Ag3 Ga1 Zn7 (space group P3m1, #156) / r2SCAN meta-GGA / volume-normalised absorption cross-section of a small spherical particle in water over 400–700 nm: 6.5 μm²/μm³ / volume-normalised absorption cross-section of a small spherical particle in water over 700–1350 nm: 2.3 μm²/μm³
In6 Pd2 Rh1 (space group P3̄m1, #164) / r2SCAN meta-GGA / volume-normalised absorption cross-section of a small spherical particle in water over 400–700 nm: 22 μm²/μm³ / volume-normalised absorption cross-section of a small spherical particle in water over 700–1350 nm: 2.7 μm²/μm³
P4 Pd7 Tb3 (space group C2/m, #12) / r2SCAN meta-GGA / volume-normalised absorption cross-section of a small spherical particle in water over 400–700 nm: 14 μm²/μm³ / volume-normalised absorption cross-section of a small spherical particle in water over 700–1350 nm: 6.7 μm²/μm³
Ag3 Sn1 Zn1 (space group P2₁/m, #11) / r2SCAN meta-GGA / volume-normalised absorption cross-section of a small spherical particle in water over 400–700 nm: 18 μm²/μm³ / volume-normalised absorption cross-section of a small spherical particle in water over 700–1350 nm: 2.6 μm²/μm³
Ir1 Rh2 Ti1 (space group P4/mmm, #123) / r2SCAN meta-GGA / volume-normalised absorption cross-section of a small spherical particle in water over 400–700 nm: 6.0 μm²/μm³ / volume-normalised absorption cross-section of a small spherical particle in water over 700–1350 nm: 3.3 μm²/μm³
Sc3Ni8Ga4 (space group Fm-3m) / r2SCAN meta-GGA / volume-normalised absorption cross-section of a small spherical particle in water over 400–700 nm: 20 μm²/μm³ / volume-normalised absorption cross-section of a small spherical particle in water over 700–1350 nm: 4.8 μm²/μm³
Cu2 Ir1 Sc6 (space group Immm, #71) / r2SCAN meta-GGA / volume-normalised absorption cross-section of a small spherical particle in water over 400–700 nm: 19 μm²/μm³ / volume-normalised absorption cross-section of a small spherical particle in water over 700–1350 nm: 5.2 μm²/μm³
B4 Mg1 Pt12 (space group Im3̄, #204) / r2SCAN meta-GGA / volume-normalised absorption cross-section of a small spherical particle in water over 400–700 nm: 15 μm²/μm³ / volume-normalised absorption cross-section of a small spherical particle in water over 700–1350 nm: 3.5 μm²/μm³